loss of one O atom from adsorbed CO2 to the Ru(0001) surface, leaving CO* and O*, at an oxygen precoverage of 11.8 atoms per nm², supercell area of 1.02 nm² / harmonic transition-state theory on rev-vdW-DF2 (remark: this method missed its lab check on clean surfaces' barriers) / log10 of the forward rate constant in s⁻¹ (200 °C) -3.1 / log10 of the forward rate constant in s⁻¹ (300 °C) -0.6 / log10 of the forward rate constant in s⁻¹ (400 °C) 1.1 / log10 of the backward rate constant in s⁻¹ (300 °C, per site at unit coverages) -0.1 / log10 of the reaction probability per collision from the gas (300 °C, if the layer doesn't block it) -13.0